Simulation summary

* B-substituted wurtzite GaN (16.7% cation-site substitution), (0001) film, in-plane biaxial strain -1%, a single quasi-random Ga40B8N48 configuration: r2SCAN+rVV10 (remark: not checked against measurements) longitudinal sound speed along c at open circuit 8.36 km/s
* wurtzite GaN:Mg (6.25% of cation sites) with compensating N vacancies (2.08% of N sites), cell and ions relaxed to zero stress, single Ga45Mg3N47 SQS cell: HSE (remark: not checked against measurements) longitudinal sound speed along c at open circuit 8.01 km/s
* La-substituted wurtzite Al0.67Sc0.33N (8.33% cation-site substitution), (0001) film, in-plane biaxial strain -1%, a single quasi-random Al28Sc16La4N48 configuration: r²SCAN (remark: not checked against measurements) longitudinal sound speed along c at open circuit 8.26 km/s
* w-AlN with 6.25% Si and 2.08% compensating vacancies on the cation sublattice, (0001) film, in-plane biaxial strain -2%, a single quasi-random Al44Si3N48 configuration: r2SCAN+rVV10 (remark: not checked against measurements) longitudinal sound speed along c at open circuit 11.55 km/s